Simulation summary

CH3CHCH2* dissociating to CH3CCH2* + H* on Al/Cu-terminated η2-CuAl(001) (b < c < a) | rev-vdW-DF2 (remark: not checked against measurements) | energy change of the surface reaction, each species adsorbed on its own 0.71 eV
one Sb_Si substitutional defect at 2.7 Å depth under the h-MoSi2(10-11) surface with Si termination | r2SCAN+rVV10 on rescaled rev-vdW-DF2 geometries (remark: the same calculation in rev-vdW-DF2 missed its lab check on pure metals) | formation energy of substitutional Sb at the Si site relative to SbH3(g) − 3/2 H2(g) and Si(s) 0.60 eV | E_segr from a like site at 4.5 Å depth to this site (negative if exothermic) -0.24 eV
dimerized (100) surface of Si0.5Ge0.5 with (2×1) periodicity and one hydrogen atom adsorbed on each dimer atom, F atom (bonded to Si of the surface) of reacted SF4 (split into F3S (on Ge) and F (on Si)), coverage 0.82 per nm² | HSE06 ΔSCF on r2SCAN+rVV10 geometries (remark: its lab check passed, but had no case like this; one random arrangement of the alloy; other products may be lower) | F 1s binding energy (referenced to the vacuum level of the adsorbate-free surface, calibrated to one measured line) 690.14 eV
amorphous In-Ga oxide (In:Ga = 1:5), O atom (neighbours Ga at 1.83 Å (which has 4 O), Ga at 1.84 Å (4 O), Ga at 1.95 Å (5 O)), defect-free, quenched sample 7, 1 eV broadening, energy scale calibrated to ZnO's measured peak | r2SCAN with a full core hole (remark: not checked against measurements; a learned potential made the glass) | O K-edge σ_abs at peak 1 of 4 1.16 Mb | O K-edge absorption cross section at the 2nd of 4 peaks 0.70 Mb | O K-edge XANES intensity at the top of peak 3 of 4 (as a cross section) 0.84 Mb | maximum cross-section of the 4th of 4 peaks in the O K-edge absorption spectrum 0.53 Mb
bare CoSi2(111) slab whose topmost trilayer is Si–Co–Si, surface Co atom (bonded to 7 Si, and to I of the adsorbate; 0.5 Å below the adsorbate-free surface's top heavy atom; one of 2 alike) beside intact adsorbed HfI4, coverage 0.91 per nm² | r2SCAN+rVV10 (remark: at best metastable, as a reacted form is lower) | minimum Co–Si bond length 2.25 Å | longest Co–Si bond length 2.40 Å | d(Co–I_ads) 2.69 Å
Ge–Ge bond cleavage by water in the Ge cluster model Ge(GeH3)(OH)F-GeH3 in the aqueous phase, 3 further explicit waters, in pure water, associative path | ωB97M-V/SMD//B3LYP-D4 (remark: this method missed its lab check) | ΔG_RC relative to isolated reactants (T = 25 °C) 15.4 kJ mol⁻¹ | free energy of intermediate 1 (adduct) at 25 °C with respect to the separated reactants 71.9 kJ mol⁻¹ | ΔG(TS2, Ge–Ge cleavage) vs. separated reactants at 25 °C 138.0 kJ mol⁻¹ | relative free energy of the bond-cleaved second intermediate bearing a new group on its center (25 °C, sum of isolated reactants set to zero) 134.2 kJ mol⁻¹ | relative Gibbs energy of the post-reaction complex (25 °C, separated reactants as zero) 8.0 kJ mol⁻¹
orthorhombic antimony(III) selenide (space group Pnma), nitrogen on the selenium site, on the 4c site with 3 Sb neighbours at a mean 2.87 Å | DD-RSH-CAM | nearest-neighbour distance d_NN of N (neighbour: Sb), charge -1 2.09 Å | displacement of N from the lattice site in charge state -1 0.82 Å
amorphous oxide of Ga and Zn in the atomic ratio 1:5, O atom (bonded to 1 Ga and 2 Zn; 3.79 Å from the defect) at interstitial H (charge -1; as a hydroxyl; nearest metals Ga at 2.2 Å, Ga at 2.5 Å, Zn at 2.6 Å, Zn at 2.6 Å and Zn at 2.9 Å) | r²SCAN (remark: not checked against measurements; a learned potential made the glass; it may ionize in a larger cell; metals trap two of the electrons, and in HSE06 such forms are almost never as stable as charge +1; without the cell's charged background, about 0.2 eV higher per unit of positive charge; with the core hole its sign may differ) | initial-state ΔBE(O 1s) vs. the O mean in the defect-free film -0.24 eV | O 1s binding energy shift without final-state effects, relative to the same atom in the absence of the defect 0.06 eV
bare Rh(111), ordered monolayer of the amine C10H6F17N (R-NH2 → RNH2*, R = 1H,1H,2H,2H-perfluorodecyl), 3.22 molecules per nm², 2 per cell | r2SCAN+rVV10 on rev-vdW-DF2 geometries (remark: this kind of calculation missed its lab check; such changes were mostly too negative) | ΔΦ -1.06 eV
O diffusion into the Ir(111) surface, the most weakly bound atom of an adsorbed layer of 15.5 O atoms/nm² (9 per cell), with the others left on the surface, from its most stable site up to 2.15 Å deep to that 2.15 to 4.3 Å deep | RPBE on rescaled rev-vdW-DF2 geometries (remark: not checked against measurements; metastable, as a structure with a displaced host atom lies lower; a lower route may have been missed; the saddle leads to a state with a displaced host atom; not the effective barrier, as the route passes a lower minimum that would trap the atom) | energy of the saddle point relative to the starting site, without zero-point energy 2.87 eV
amorphous mixed oxide of indium, gallium and zinc in the atomic proportions 1:4:1, Zn atom (neighbours O at 1.85, 1.97, 1.99 and 2.07 Å; nearest metal Ga at 2.79 Å), defect-free, quenched sample 7 | LAK ΔSCF on r2SCAN geometries (remark: not checked against measurements; a learned potential made the glass) | zinc 2p core-level binding energy minus its mean value in the film without defects 0.18 eV
reaction Pt(CH3)3(Cp)* + O* → Pt(CH2)(CH3)2(Cp)* + OH* on Pt(111) | harmonic transition-state theory on r2SCAN+rVV10//rev-vdW-DF2 (remark: the same calculation in rev-vdW-DF2 missed its lab check on barriers; an adsorbate's ring lies on the surface, and has nearly left its metal) | log10 of the site-normalized backward rate constant in s⁻¹ at unit coverages, 300 °C -14.2
MoCl2F2 + HF → MoClF3 + HCl (gas-phase protonolysis) | PBE0-D3(BJ)//ωB97X-D3(BJ) (remark: the same calculation in ωB97M-V missed its lab check on transition metals' reaction enthalpies) | H(products) − H(reactants) at 298 K 17.7 kJ mol⁻¹
alpha-gallia (space group R-3c), argon at an interstitial site | HSE06 (remark: the carriers may be the host's own; a lower state may be missing; the host's gap may be too narrow; this method missed its lab check) | (2+/0) thermodynamic transition level above the valence band edge 2.58 eV | (2+/0) thermodynamic transition level below the conduction band edge 2.06 eV
HfZrO4 (space group Pc), W on Hf's site next to interstitial H, net spin 1 μB at charge 0 and 2 μB at charge -1, in a metastable form at charge 0 | DD-r2SCAN (remark: the host also self-traps holes; such values missed their lab check) | emission linewidth at 0 K for hole capture by the -1 charge state 0.54 eV
amorphous In-Ga-Zn oxide (In:Ga:Zn = 2:1:2), O atom (bonded to 2 In, 1 Ga and 1 Zn; 3.25 Å from the defect) at an O vacancy holding two H (charge +2; as one H on metal and a hydroxyl; the missing O was bonded to 3 In and 1 Zn; nearest metals Zn at 1.9 Å, In at 2.1 Å, In at 2.2 Å, Ga at 3.7 Å and In at 3.8 Å) | r²SCAN (remark: such values missed their lab check; a learned potential made the glass; the sign means little, as η is near 1) | ¹⁷O quadrupole coupling constant (C_Q) -2.78 MHz | electric field gradient asymmetry parameter 0.92
adsorbate-free RuAl(110), ordered monolayer of the phosphonic acid C7H9O3P (R-PO(OH)2 → RPO3H* + ½ H2, R = benzyl) | rev-vdW-DF2 (remark: this kind of calculation missed its lab check; r2SCAN+rVV10's magnetism here may be an artefact) | packing density with the lower energy per molecule (3.19 vs. 3.99) 3.19 molecules/nm²
bulk Fe (space group Im-3m), etch reaction Fe(s) + 2 HCl(g) + TMEDA(g) → FeCl2(TMEDA)(g) + H2(g) (TMEDA = tetramethylethylenediamine) | r2SCAN+rVV10 | overall energy of reaction per atom etched -1.69 eV
amorphous In-Ga-Zn oxide (In:Ga:Zn = 1:3:2), O atom (bonded to 2 In, 1 Ga and 1 Zn; 3.36 Å from the defect) at interstitial H (charge -1; as H on metal; nearest metals Zn at 1.6 Å, Ga at 1.9 Å, Ga at 2.7 Å, Zn at 2.7 Å and Zn at 3.6 Å) | HSE06 on r2SCAN geometries (remark: such values missed their lab check; a learned potential made the glass; usually not the lowest form at this charge) | ¹⁷O quadrupole coupling constant (C_Q) 3.50 MHz
single copper adatom on Al(111) whose surface layer is a quarter Ta | r2SCAN+rVV10 (remark: the adatom is metastable, as it's lower once it enters or rearranges the surface; the added element's arrangement is assumed) | adatom–Al bond length (shortest) at the most stable site 2.48 Å | z_ad − z_top(clean) at the lowest-energy site 1.72 Å | net Bader charge at the lowest-energy adsorption site -0.81 e | absolute Hirshfeld spin moment of the adatom at its most stable site 0.00 μ_B
monoclinic zirconium oxide, nitrogen on the oxygen site neighboring nitrogen on the oxygen site, charge +3, spin 1/2, on the O site with 3 Zr at a mean 2.09 Å and the O site with 3 Zr at a mean 2.09 Å, about C1 symmetry, nucleus: N with 1 N at 1.18 Å and 3 Zr at 2.36 to 2.86 Å, part of the defect and with the most spin, mean of 2 alike | r2SCAN on HSE06 geometries (remark: in a test radical the isotropic part was over 25% off the all-electron value) | ¹⁴N isotropic hyperfine coupling constant 13.8 MHz | ¹⁴N anisotropic hyperfine constant b (A∥ = a + 2b) 20.9 MHz
amorphous oxide of Ga and Zn in the atomic ratio 5:1, Ga atom (neighbours O at 1.86, 1.87, 1.96 and 2.18 Å; H at 1.55 Å; nearest metal Ga at 2.77 Å; 1.55 Å from the defect) at interstitial H (charge -1; as H on metal; nearest metals Ga at 1.6 Å, Ga at 2.1 Å, Ga at 2.5 Å, Ga at 3.0 Å and Ga at 3.7 Å) | LAK on r2SCAN geometries (remark: such values missed their lab check; a learned potential made the glass; usually not the lowest form at this charge; includes a lasting rearrangement of the glass) | ⁷¹Ga quadrupolar coupling constant C_Q -26.1 MHz | electric field gradient asymmetry parameter 0.37
zincite (zinc(II) oxide), silver on the zinc site neighboring an oxygen-site vacancy, charge 0, spin 1/2, about Cs symmetry, nucleus: O with 4 Zn at 1.94 to 1.99 Å, 3.5 Å from the atom with the most spin, mean of 2 alike | DD-PBE0 on HSE06 geometries (remark: this charge is never the stable one) | isotropic part of the ¹⁷O hyperfine tensor -13.4 MHz | ¹⁷O dipolar hyperfine coupling T (A∥ = a_iso + 2T) -4.56 MHz | nuclear quadrupole coupling constant of ¹⁷O -0.84 MHz | spin density integrated over the atom's Voronoi cell 0.028 electrons
4H-carborundum, phosphorus on the silicon site neighboring fluorine at an interstitial site, 4H polytype, charge +1, spin 1/2, on the quasi-cubic site of Si, about C1 symmetry, nucleus: C with 1 P at 1.77 Å, 2 Si at 1.83 to 1.90 Å and 1 F at 2.02 Å, with the most spin | HSE06 (remark: this charge is never the stable one) | ¹³C Fermi contact term a 84.6 MHz | anisotropic ¹³C HFC A_aniso (A∥ = A_iso + 2A_aniso) 66.7 MHz | spin density integrated over the atom's Voronoi cell 0.680 electrons | PAW-sphere s spin population of the atom 0.025 electrons | p-orbital spin population in the atom's PAW sphere 0.371 electrons
one palladium atom incorporated substitutionally on the tantalum sublattice 3.3 Å beneath the epsilon-TaN(10-11) surface terminated by nitrogen | r2SCAN+rVV10 on rescaled rev-vdW-DF2 geometries (remark: the same calculation in rev-vdW-DF2 missed its lab check on pure metals) | E_sub (Pd replacing Ta, solid Pd and Ta as references) 3.84 eV
zircon-type ZrSiO4, oxygen–silicon divacancy, charge -3, spin 1/2, about Cs symmetry, nucleus: O with 1 Si at 1.63 Å and 2 Zr at 2.16 to 2.23 Å, 2.23 Å from the atom with the most spin | HSE06 | isotropic part of the ¹⁷O hyperfine tensor -5.33 MHz | ¹⁷O dipolar hyperfine coupling T (A∥ = a_iso + 2T) -0.34 MHz | nuclear quadrupole coupling constant of ¹⁷O -2.94 MHz | asymmetry parameter η 0.70 | spin density integrated over the atom's Voronoi cell 0.007 electrons | p-orbital spin population in the atom's PAW sphere -0.002 electrons
amorphous In-Ga-Zn oxide (In:Ga:Zn = 2:3:1), O atom (neighbours Ga at 1.94 Å (which has 5 O), Zn at 1.99 Å (4 O), In at 2.15 Å (6 O)), defect-free, quenched sample 5, 1 eV broadening, energy scale calibrated to ZnO's measured peak | r2SCAN with a full core hole (remark: not checked against measurements; a learned potential made the glass) | O K-edge σ_abs at peak 1 of 3 0.86 Mb | O K-edge absorption cross section at the 2nd of 3 peaks 0.75 Mb | O K-edge XANES intensity at the top of peak 3 of 3 (as a cross section) 0.75 Mb
otherwise H-covered diamond(110), reaction H(g) + Cl* → HCl(g) (abstraction by a radical) at a surface C atom, a neighbouring C bears H, 1.07 nm² cell | r2SCAN+rVV10 (remark: not checked against measurements) | reaction energy ΔE, separated reactants → separated products -1.49 eV | energy change from separated reactants to products still adsorbed on the surface -1.69 eV | ΔE_des of the gaseous product 0.21 eV
tetragonal strontium titanium oxide (space group I4/mcm), silver on the titanium site, charge 0, spin 1/2, about C1 symmetry, nucleus: O with 1 Ag at 1.97 Å, 1 Ti at 2.03 Å and 3 Sr at 2.60 to 2.77 Å, 1.97 Å from the atom with the most spin | DD-PBE0 on HSE06 geometries (remark: this charge is never the stable one; some of the distortion may be the host's own) | isotropic part of the ¹⁷O hyperfine tensor -14.6 MHz | ¹⁷O dipolar hyperfine coupling T (A∥ = a_iso + 2T) -7.36 MHz | nuclear quadrupole coupling constant of ¹⁷O -9.34 MHz | spin density integrated over the atom's Voronoi cell 0.040 electrons
amorphous oxide of In and Ga in the atomic ratio 1:2, In atom (neighbours O at 2.05, 2.09, 2.11 and 2.11 Å; nearest metal Ga at 3.18 Å; 4.82 Å from the defect) at an O vacancy holding one H (charge 0; as H on metal; the missing O was bonded to 1 In and 2 Ga; nearest metals Ga at 1.8 Å, In at 2.2 Å, Ga at 2.3 Å, Ga at 3.3 Å and Ga at 3.7 Å) | HSE06 on r2SCAN geometries (remark: not checked against measurements; a learned potential made the glass; this method's Ga and In couplings were 30 to 70% too small in two measured radicals; the isotropic part lacks core polarization; this form is never the stable one in HSE06) | ¹¹⁵In isotropic hyperfine coupling constant 122 MHz | smallest-magnitude principal value of the ¹¹⁵In hyperfine tensor 107 MHz | intermediate-magnitude principal value of the ¹¹⁵In hyperfine tensor 109 MHz | ¹¹⁵In hyperfine coupling tensor principal component (largest in magnitude) 150 MHz
adjacent substitutional niobium (on the molybdenum site) and oxygen (on the tellurium site) in free-standing monolayer 2H-MoTe2 | HSE06 (remark: not checked against measurements) | binding energy of the complex (neutral defects, energy cost of separating the pair) 0.47 eV
diffusion of the pair of substitutional Al and a vacancy on Ni sites along the (110) twin boundary in MnP-type NiSi | r²SCAN (remark: not checked against measurements) | E_seg relative to the same defect in bulk NiSi (negative = bound) -1.04 eV